Simulation summary

| formula | symmetry | system | functional | result |
|---|---|---|---|---|
| Ca(OH)F | P2$_1$3 | gap: G0W0 | the Bethe-Salpeter equation (on r²SCAN's bands) | E$_b$^BSE (lowest singlet exciton) 1.131 eV; energy of the first bright exciton relative to the lowest singlet exciton 0.000 meV; E(first non-dark singlet) − E(S$_1$) 0.000 meV; total oscillator strength of the first bright excitonic transition 4.41 per nm³; oscillator strength of the first bright exciton along its strongest polarization direction 4.4 per nm³; exciton singlet–triplet splitting 204.1 meV |
| (NO$_2$)BF$_4$ | R3m | - | the Bethe-Salpeter equation (on r²SCAN's bands) | E$_b$^BSE (lowest singlet exciton) 2.911 eV |
| CuScCl4 | Pc | - | the Bethe-Salpeter equation (on r²SCAN's bands) | E$_b$^BSE (lowest singlet exciton) 1.063 eV; energy of the first bright exciton relative to the lowest singlet exciton 197 meV; total oscillator strength of the first bright excitonic transition 0.57 per nm³; oscillator strength of the first bright exciton along its strongest polarization direction 1.7 per nm³; exciton singlet–triplet splitting 65.2 meV |
| K$_2$ZrS$_2$F$_2$ | C2/m | - | the Bethe-Salpeter equation (on r²SCAN's bands) | E$_b$^BSE (lowest singlet exciton) 0.877 eV; energy of the first bright exciton relative to the lowest singlet exciton 0.000 meV; E(first non-dark singlet) − E(S$_1$) 0.000 meV; total oscillator strength of the first bright excitonic transition 1.71 per nm³; oscillator strength of the first bright exciton along its strongest polarization direction 5.1 per nm³; exciton singlet–triplet splitting 132.8 meV |
| Cs$_3$MgH$_4$F | I4/mcm | - | the Bethe-Salpeter equation (on r²SCAN's bands) | E$_b$^BSE (lowest singlet exciton) 0.882 eV; energy of the first bright exciton relative to the lowest singlet exciton 0.000 meV; total oscillator strength of the first bright excitonic transition 1.21 per nm³; oscillator strength of the first bright exciton along its strongest polarization direction 1.8 per nm³; exciton singlet–triplet splitting 421.7 meV |
| Sr2(PF6)2ClF | C2 | gap: G0W0 | the Bethe-Salpeter equation (on r²SCAN's bands) | E$_b$^BSE (lowest singlet exciton) 1.407 eV; energy of the first bright exciton relative to the lowest singlet exciton 70 meV; E(first non-dark singlet) − E(S$_1$) 0.000 meV; total oscillator strength of the first bright excitonic transition 0.35 per nm³; oscillator strength of the first bright exciton along its strongest polarization direction 1.0 per nm³; exciton singlet–triplet splitting 122.6 meV |
| calcium zirconium borate | R$\bar{3}$c | gap: G0W0 | the Bethe-Salpeter equation (on r²SCAN's bands) | E$_b$^BSE (lowest singlet exciton) 1.343 eV; energy of the first bright exciton relative to the lowest singlet exciton 0.000 meV; E(first non-dark singlet) − E(S$_1$) 0.000 meV; total oscillator strength of the first bright excitonic transition 0.19 per nm³; oscillator strength of the first bright exciton along its strongest polarization direction 0.6 per nm³; exciton singlet–triplet splitting 211.8 meV |
| GaNbO4 | C2/m | gap: G0W0 | the Bethe-Salpeter equation (on r²SCAN's bands) | E$_b$^BSE (lowest singlet exciton) 1.170 eV; energy of the first bright exciton relative to the lowest singlet exciton 364 meV; E(first non-dark singlet) − E(S$_1$) 41 meV; total oscillator strength of the first bright excitonic transition 1.09 per nm³; oscillator strength of the first bright exciton along its strongest polarization direction 3.3 per nm³; exciton singlet–triplet splitting 259.1 meV |